Simulation summary

According to AK13, monoclinic C$_6$H$_6$N$_2$OSe$_2$ [P2$_1$, monoclinic] (remark: doubtful) has a hole conductivity effective mass (directional harmonic mean) of 3.045 mₑ.

At the r2SCAN level, tetragonal Pd$_6$SbTe$_2$ [I4mm, tetragonal] ((001) in-plane biaxial strain of +1%) shows a unit-cell parameter a of 4.166 Å, a lattice parameter c of 20.05 Å, a ρ$_{calc}$ of 9.695 g cm⁻³, a mean nearest-neighbour distance of 2.699 Å, a minimum first-shell coordination distance d$_{min}$ of Sb of 2.793 Å and a distance from Sb to its farthest first-shell neighbor of 2.946 Å.

According to HSEsol, orthorhombic Ta$_5$WCo$_6$ [Immm, orthorhombic] (at the lattice parameters of Ta$_5$WMo$_6$) has a total magnetic moment per atom of 1.0 μB per atom.

According to r2SCAN, monoclinic YAg$_5$ [C2/m, monoclinic] has a bulk modulus B of 80 GPa.